Computed values

amorphous oxide of Ga and Zn in the atomic ratio 5:1, Ga atom (bonded to 5 O at 1.83 to 2.25 Å), defect-free, melt-quenched sample 4 | r2SCAN with semicore states (remark: such values missed their lab check; a learned potential made the glass) | ⁷¹Ga C_Q 26.1 MHz
amorphous oxide of In and Ga in the atomic ratio 1:5, Ga atom (bonded to 4 O; 3.73 Å from the defect) at an O vacancy (charge +2; the missing O was bonded to 3 Ga; nearest metals Ga at 2.2 Å, Ga at 2.6 Å, Ga at 2.9 Å, Ga at 3.1 Å and Ga at 3.1 Å) | LAK on r2SCAN geometries (remark: such values missed their lab check; a learned potential made the glass) | ⁷¹Ga C_Q -21.0 MHz
amorphous In-Ga-Zn oxide (In:Ga:Zn = 1:3:6), Ga atom (neighbours O at 1.80, 1.81, 1.85 and 1.86 Å; nearest metal Zn at 2.97 Å; 2.17 Å from the defect) at interstitial H (charge +1; as a hydroxyl; nearest metals Ga at 2.2 Å, Zn at 2.3 Å, Zn at 2.3 Å, Zn at 2.7 Å and Zn at 2.8 Å) | LAK on r2SCAN geometries (remark: such values missed their lab check; a learned potential made the glass; includes a lasting rearrangement of the glass) | ⁷¹Ga C_Q 9.9 MHz | quadrupolar asymmetry parameter η_Q 0.76
amorphous In-Ga-Zn oxide (In:Ga:Zn = 1:4:1), Ga atom (bonded to 4 O; 3.35 Å from the defect) at an O vacancy (charge 0; the missing O was bonded to 1 In and 2 Ga; nearest metals Ga at 1.3 Å, In at 1.9 Å, Ga at 2.0 Å, Zn at 3.3 Å and Ga at 3.4 Å) | HSE06 on r2SCAN geometries (remark: such values missed their lab check; a learned potential made the glass) | ⁷¹Ga C_Q 21.4 MHz
amorphous In-Ga oxide (In:Ga = 1:2), Ga atom (bonded to 5 O at 1.87 to 2.09 Å), defect-free, quenched sample 5 | r2SCAN with semicore states (remark: such values missed their lab check; a learned potential made the glass) | ⁷¹Ga C_Q 16.1 MHz
amorphous oxide of Ga and Zn in the atomic ratio 2:1, Ga atom (bonded to 5 O; 3.60 Å from the defect) at an O vacancy holding one H (charge +1; as H on metal; the missing O was bonded to 2 Ga and 1 Zn; nearest metals Ga at 1.7 Å, Zn at 1.8 Å, Ga at 3.0 Å, Zn at 3.3 Å and Ga at 3.5 Å) | LAK on r2SCAN geometries (remark: such values missed their lab check; a learned potential made the glass; the sign means little, as η is near 1) | ⁷¹Ga C_Q -11.4 MHz
a-Ga2O3, Ga atom (bonded to 4 O; to 5 O without the defect; 1.98 Å from the defect) at an O vacancy (charge +2; the missing O was bonded to 4 Ga; nearest metals Ga at 2.0 Å, Ga at 2.1 Å, Ga at 2.5 Å, Ga at 2.7 Å and Ga at 3.1 Å) | LAK on r2SCAN geometries (remark: such values missed their lab check; a learned potential made the glass) | ⁷¹Ga C_Q -22.8 MHz
a-In–Ga–Zn–O with cation ratio In:Ga:Zn = 3:1:1, Ga atom (bonded to 4 O at 1.81 to 1.87 Å), defect-free, melt-quenched sample 6 | r2SCAN with semicore states (remark: such values missed their lab check; a learned potential made the glass) | ⁷¹Ga C_Q 14.1 MHz
a-In–Ga–Zn–O with cation ratio In:Ga:Zn = 3:2:1, Ga atom (bonded to 3 O and 1 H; to 4 O without the defect; 1.79 Å from the defect) at an O vacancy holding one H (charge +1; as H on metal; the missing O was bonded to 2 In and 2 Ga; nearest metals Ga at 1.8 Å, Ga at 2.1 Å, In at 2.5 Å, In at 2.6 Å and In at 3.6 Å) | LAK on r2SCAN geometries (remark: such values missed their lab check; a learned potential made the glass) | ⁷¹Ga C_Q -36.2 MHz
amorphous oxide of In and Ga in the atomic ratio 1:1, Ga atom (bonded to 4 O; 3.92 Å from the defect) at interstitial H (charge -1; as H on metal; nearest metals Ga at 1.5 Å, In at 2.0 Å, In at 2.8 Å, Ga at 3.1 Å and In at 3.5 Å) | HSE06 on r2SCAN geometries (remark: such values missed their lab check; a learned potential made the glass; usually not the lowest form at this charge) | ⁷¹Ga C_Q 17.0 MHz
a-In–Ga–Zn–O with cation ratio In:Ga:Zn = 1:1:4, Ga atom (bonded to 4 O; 3.78 Å from the defect) at an O vacancy holding one H (charge +1; as H on metal; the missing O was bonded to 1 In and 2 Zn; nearest metals Zn at 1.7 Å, Zn at 1.7 Å, Zn at 2.8 Å, In at 3.0 Å and In at 3.3 Å) | HSE06 on r2SCAN geometries (remark: such values missed their lab check; a learned potential made the glass; includes a lasting rearrangement of the glass) | ⁷¹Ga C_Q 17.5 MHz
amorphous oxide of Ga and Zn in the atomic ratio 1:2, Ga atom (bonded to 4 O; 3.83 Å from the defect) at an O vacancy with one H 3.8 Å away (charge -1; as H on metal; the missing O was bonded to 2 Ga and 1 Zn; the metals nearest to the vacant site are Zn at 1.7 Å, Ga at 1.8 Å, Zn at 2.1 Å, Zn at 2.4 Å and Zn at 2.8 Å) | LAK on r2SCAN geometries (remark: such values missed their lab check; a learned potential made the glass; metals trap two of the electrons, and in HSE06 such forms are almost never as stable as charge +1) | ⁷¹Ga C_Q -7.1 MHz